Computed values

1. KFe3Se2O14H6(01-12) slab (space group R-3m, no. 166), O termination above 3 O, from the bulk band edges: DFT-HSE06 VBM depth below vacuum 8.52 eV
2. BaRe2O8·H2O (space group P-1), (001) surface, ending in O over O, O and Re, from the bulk band edges: DFT-r2SCAN VBM depth below vacuum 7.80 eV
3. SrAgVO4 (space group P21/m), (101) surface, ending in O over 3 O, from the bulk band edges: DFT-r2SCAN VBM depth below vacuum 6.20 eV
4. Ga2MgTeSe3(0 0 1) slab (space group P1, no. 1), a half layer of Ga termination above Te, from the bulk band edges: r²SCAN+rVV10 VBM depth below vacuum 5.72 eV